DFT results

## bare TiN(100), reaction [C2H3O2]* + MoOCl4 → Cl* + [C2H3O2]MoOCl3* at a full inhibitor layer of acetic acid (bound by AcOH → C2H3O2* + ½ H2; 5.6 per nm²), 1.78 nm² cell
r2SCAN+rVV10 results
remark: an unconfirmed saddle
Bader charge of the reacting Ti atom at the transition state: 2.01 e
Bader charge of the reacting O atom at the transition state: -1.26 e
Bader charge of the reacting Mo atom at the transition state: 2.20 e
Bader charge of the reacting Cl atom at the transition state: -0.57 e

## amorphous TiO2 with 4.1 OH/nm², reaction HfCp2Me2 → Hf(C5H5)2Me* + Me* (HfCp2Me2 = bis(cyclopentadienyl)dimethylhafnium), 1.46 nm² cell
r2SCAN+rVV10 results
remark: one patch of a glass that a learned potential made
Bader charge of the reacting Ti atom at the transition state: 2.29 e
Bader charge of the reacting O atom at the transition state: -1.25 e
Bader charge of the reacting Hf atom at the transition state: 2.21 e
Bader charge of the reacting C atom at the transition state: -0.53 e

## bare C54-TiSi2(001), reaction Hf(NMe2)4 → C8H23HfN4* + H* (by C-H scission; Hf(NMe2)4 = tetrakis(dimethylamido)hafnium) at a full inhibitor layer of pyridine (bound by pyridine → C5H4N* + H*; 3.8 per nm²), 1.57 nm² cell
r2SCAN+rVV10 results
remark: the slab has a lower form
Bader charge of the reacting Ti atom at the transition state: 1.34 e
Bader charge of the reacting Si atom at the transition state: -0.61 e
Bader charge of the reacting C atom at the transition state: 0.57 e
Bader charge of the reacting H atom at the transition state: -0.47 e